When the reaction O-[C4H12NSi]* + TiCl4 → O-TiCl3* + [C4H12NSi]Cl at a full inhibitor layer of bis(dimethylamino)dimethylsilane (bound by SiMe2(NMe2)2 + H* → SiC4H12N* + C2H7N; 2.1 per nm²) on non-crystalline SiO2 with 4.1 surface OH groups per square nanometer (supercell area 1.45 nm², p_gas = 10 Pa) is calculated with transition-state theory on HSE06-D3(BJ)//r2SCAN+rVV10 (remark: not checked against measurements; one patch of a glass that a learned potential made; the slab has a lower form; with estimated vibrations), the log10[k(250 °C)/s⁻¹] for the adsorbed precursor state reacting is -3.6.